Calculated properties

[PBEsol] RuGeO4 (Cmmm): elastic Debye temperature θ_D = 634.7 K